NbZr2SnO8 (P-4m2, tetragonal)
functional: PBEsol
formation energy: -2.8 eV/atom

Ga2S2Te (I41md)
functional: r2SCAN
formation energy: -0.7 eV/atom

Ge2ZrSiN4 (I-4, tetragonal)
functional: PBE
formation energy: -0.3 eV/atom

NiCo7Fe8 (P4/mmm, tetragonal)
functional: MACE-MPA-0 (machine-learned potential)
formation energy: 0.0 eV/atom

GeSiC2 (R3m, rhombohedral)
functional: PET-MAD-S 1.6+D3(BJ) (machine-learned potential)
formation energy: 0.0 eV/atom

Cu3Co (P-6m2, hexagonal)
functional: MACE-MPA-0 (machine-learned potential)
formation energy: 0.1 eV/atom

NbKF6 (P4_2/mcm, tetragonal)
functional: PBEsol
formation energy: -3.2 eV/atom

SnSSe (P2/m)
functional: PBEsol
remark: doubtful: it includes the strain energy of another functional's geometry
formation energy: -0.4 eV/atom